First-principles data

NbAs (P4/nmm); r2SCAN; density 7.97 g/cm³; cohesive energy 5.27 eV/atom; states at Fermi level 0.403 per eV per atom [experiment: NbAs (tetragonal, I41md): density 7.93 g/cm³]
Ni5Si3 (C2/c, no. 15); r2SCAN; density 7.03 g/cm³; energy above competing phases 26 meV/atom; cohesive energy 5.13 eV/atom; states at Fermi level 0.49 per eV per atom
Sc7W3O20 (P2/c, no. 13); r2SCAN+U; density 5.64 g/cm³; energy above competing phases 37 meV/atom
In3AlSb2As2 (P222_1, no. 17); r2SCAN+rVV10; density 5.34 g/cm³; energy above competing phases 45 meV/atom; cohesive energy 3.22 eV/atom
Pd5Se4 (I4/m, no. 87); LDA; density 9.13 g/cm³; energy above competing phases 80 meV/atom; states at Fermi level 0.60 per eV per atom
LaWN3 (R3c, no. 161); r2SCAN; density 9.35 g/cm³; energy above competing phases -93 meV/atom; cohesive energy 6.47 eV/atom
Tl2TiNb12O33 (Cmmm, no. 65); r2SCAN; density 4.86 g/cm³; energy above competing phases 20 meV/atom; cohesive energy 6.54 eV/atom
MgRh3Ga2 (P-3m1); r2SCAN; density 9.52 g/cm³; energy above competing phases -14 meV/atom; cohesive energy 4.73 eV/atom; states at Fermi level 0.21 per eV per atom
BaSiO3 (P212121); r2SCAN+rVV10; density 4.49 g/cm³; energy above competing phases 7 meV/atom; cohesive energy 6.39 eV/atom [experiment: density 4.4 g/cm³ (given as specific gravity)]
Hf4Zr2N5 (C2/m, no. 12); r2SCAN; density 11.40 g/cm³; energy above competing phases 47 meV/atom; cohesive energy 7.28 eV/atom; states at Fermi level 0.38 per eV per atom
PtGe3O8 (Pnn2, no. 34); r2SCAN; density 7.83 g/cm³; cohesive energy 4.81 eV/atom
Cs2MgBeAs2 (Ibam, no. 72); optB86b-vdW; density 4.53 g/cm³; energy above competing phases 85 meV/atom
Ba2Sc8ZrPd8Sb9S2 (I-4m2, no. 119); PBEsol; density 6.73 g/cm³; energy above competing phases 50 meV/atom; states at Fermi level 0.18 per eV per atom
CsRhGeSeS3 (R-3, no. 148); r2SCAN; density 4.03 g/cm³; energy above competing phases 40 meV/atom; cohesive energy 3.81 eV/atom
Cs2PtGe2 (C2/c, no. 15), spin polarization neglected; r2SCAN+rVV10; density 6.14 g/cm³; cohesive energy 3.43 eV/atom; states at Fermi level 0.42 per eV per atom
PbAl4O8 (C2/m); r2SCAN; density 5.19 g/cm³; energy above competing phases 69 meV/atom; cohesive energy 5.77 eV/atom
BaLu2Hf4S12 (P-1); r2SCAN+rVV10; density 5.51 g/cm³; energy above competing phases 18 meV/atom; cohesive energy 5.98 eV/atom
Hf5Ge3 (P63/mcm); r2SCAN; density 12.15 g/cm³; cohesive energy 6.17 eV/atom; states at Fermi level 0.37 per eV per atom
Mn3Al2Sn (P4/mmm, no. 123); r2SCAN; density 6.01 g/cm³; cohesive energy 3.49 eV/atom; states at Fermi level 0.48 per eV per atom
MnP-type WP (Pnma, no. 62); r2SCAN; density 12.27 g/cm³; energy above competing phases 34 meV/atom; cohesive energy 6.07 eV/atom; states at Fermi level 0.37 per eV per atom [experiment: density 12.06 g/cm³ (MnP type, direct density measurement)]
cubic ScN; r2SCAN; density 4.30 g/cm³; cohesive energy 6.58 eV/atom [experiment: density 4.21 g/cm³ (cubic, theoretical density), cohesive energy 6.7 eV per atom (rock-salt)]
Sr4PdSe3 (R-3m, no. 166); r2SCAN+rVV10; density 4.78 g/cm³; energy above competing phases 73 meV/atom; cohesive energy 4.40 eV/atom
Cs4Bi2O5 (P-1, no. 2); r2SCAN+rVV10; density 6.10 g/cm³; energy above competing phases 25 meV/atom; cohesive energy 3.55 eV/atom
AgBeGaTe3 (P2_12_12_1, no. 19); r2SCAN+rVV10; density 5.56 g/cm³; energy above competing phases 60 meV/atom; cohesive energy 3.23 eV/atom
LiBa2OsO6 (Fm-3m); r2SCAN+U; density 7.09 g/cm³; energy above competing phases -58 meV/atom
ThMn7Pt24 (P4/mmm); r2SCAN; density 17.67 g/cm³; energy above competing phases 118 meV/atom; cohesive energy 5.63 eV/atom; states at Fermi level 0.91 per eV per atom
Pd3Au7 (Cm); r2SCAN; density 16.89 g/cm³; energy above competing phases 28 meV/atom; cohesive energy 3.70 eV/atom; states at Fermi level 0.34 per eV per atom
LiLa6Cu5Bi8 (I-4, no. 82); r2SCAN+rVV10; density 9.26 g/cm³; cohesive energy 4.20 eV/atom
CaPtSn (P-62m); r2SCAN; density 8.88 g/cm³; energy above competing phases 41 meV/atom; cohesive energy 4.62 eV/atom; states at Fermi level 0.39 per eV per atom
Rh5IrSe8 (P2/m); r2SCAN; density 8.52 g/cm³; energy above competing phases 13 meV/atom; cohesive energy 4.36 eV/atom; states at Fermi level 0.26 per eV per atom
AuInS2 (R-3m, no. 166); r2SCAN; density 6.55 g/cm³; energy above competing phases -13 meV/atom; cohesive energy 3.47 eV/atom
Co2FeGa (Fm-3m); r2SCAN; density 8.86 g/cm³; energy above competing phases -14 meV/atom; cohesive energy 4.49 eV/atom; states at Fermi level 0.34 per eV per atom